Calculated properties

N on O's site near the interface of amorphous HfO2 on amorphous In2O3, 0.6 Å into the amorphous In2O3 from interface 1 by TASK (remark: one site in one model; the glass itself may hold the carrier; includes a wider rearrangement of the stack; an unsure charge correction; the same calculation in HSE06 missed its lab check) -> Et − Ev (+5/+2), a-In2O3 1.44 eV